DFT results

crystal  space group  case  method  remark  result
RhPt  P4/mmm  (110) surface, 11.6 Å film  PBEsol  -  WF 5.5 eV
A15 trichromium silicide  -  As-on-Si substitution (As_Si), site fraction 1/8  r2SCAN+rVV10  -  substitutional energy 0.9 eV
MoTaW₁₂  #2  -  r2SCAN  -  calculated band gap Eg 0.0 eV
In4AlP5  Cm  Pb substituting for In (site 2 of 4), 1 in 12  PBE  doubtful  net spin magnetisation per cell 0.200 μ_B; largest local magnetic moment (spin contribution) 0.041 μ_B
TaTiSi₂  #187  -  r2SCAN+SOC  -  DOS within ~0.4 eV of EF 0.456 states/eV per atom
Ti₂HfN₂O  #107  -  SevenNet-0 (machine-learned potential)  without LO-TO splitting  top zone-centre optical mode 572 1/cm
ordered CdS₀.₅Te₀.₅  #160  neutral Te self-interstitial (Teᵢ), 28-atom supercell, elemental reference states  optB88-vdW  doubtful: it includes the strain energy of another functional's geometry  formation energy 2.0 eV
LiAsSe₂  #12  (110) facet, t_film = 10.8 Å  PBE+D3  doubtful: it includes the strain energy of another functional's geometry  E_surf 0.3 J m-2